DFT results

TASK predicts that monoclinic Nb2CuO6 (C2/m) (remark: not the ground state; doubtful) has a hole mass (harmonic mean over directions) of 3.416 m_e. rev-vdW-DF2 gives monoclinic GaIn3Se3S (Cm) (biaxial ε∥ = +1%, (100) plane) (remark: doubtful: the gap is so narrow that the bands may be inverted) a hole mass (harmonic mean over directions) of 0.129 m_e. DFT-LDA predicts that rhombohedral InBiS3 (R3m) (lattice parameters set to BiInSe3 values) has a hole mass (harmonic mean over directions) of 0.847 m_e. r²SCAN gives trigonal Bi2S3 (P31c) (remark: doubtful) a hole mass (harmonic mean over directions) of 1.111 m_e. HISS predicts that C6H8S4 (P1) (at 4 GPa) (remark: doubtful) has a hole mass (harmonic mean over directions) of 1.995 m_e. GGA-PBEsol predicts that triclinic Zn3Mg2Se2O3 (P1) (lattice parameters set to Mg2Zn3S2O3 values) has a hole mass (harmonic mean over directions) of 1.911 m_e. rev-vdW-DF2 gives 1T-HfSe2 (P-3m1) (+3% strain applied along the [0001] axis) a hole mass (harmonic mean over directions) of 0.243 m_e, an energy relative to the unstrained cell of 2.130 meV/atom and a uniaxial stress, positive in tension of 0.910 GPa. GGA-PBEsol predicts that a two-dimensional (2D) nanosheet of BiOI has a hole mass (harmonic mean over directions) of 0.467 m_e. DFT-LDA predicts that monoclinic Pb7S5Se2 (C2/m) (remark: doubtful: the gap is so narrow that the bands may be inverted) has a hole mass (harmonic mean over directions) of 0.103 m_e. GGA-PBEsol predicts that orthorhombic ZnAuCsSe2 (Cmme) has a hole mass (harmonic mean over directions) of 0.614 m_e, a shear modulus (Hill average) of 9.69 GPa, a Young's modulus (Hill average) of 25.48 GPa, a Poisson's ratio (Hill average) of 0.315 and a longitudinal speed of sound in a polycrystal of 2.336 km/s. MS2 predicts that tetragonal AuCs2H5 (I4mm) ((001) biaxial strain, ε∥ = -3%, ε⊥ = 0) has a hole mass (harmonic mean over directions) of 1.346 m_e, an energy relative to the unstrained cell of 4.318 meV/atom and a mean in-plane stress, positive in tension of -0.873 GPa. r²SCAN gives CsAgS3 (C2/c) (+2% biaxial strain in the (001) plane, other dimensions held) (remark: doubtful) a hole mass (harmonic mean over directions) of 2.182 m_e. GGA-PBEsol gives tetragonal AgLi3Sr4Te4F4 (I-42m) (-3% strain applied along the [110] axis) (remark: doubtful) a hole mass (harmonic mean over directions) of 0.496 m_e. BEEF-vdW predicts that triclinic RbPH (P1) has a hole mass (harmonic mean over directions) of 2.572 m_e. r²SCAN+rVV10 predicts that C2N2O6S2 (C2/c) (at 6 GPa) (remark: doubtful) has a hole mass (harmonic mean over directions) of 4.369 m_e. r²SCAN gives hexagonal PtSrO3 (P6322) (lattice parameters set to CaPtO3 values) a hole mass (harmonic mean over directions) of 1.946 m_e.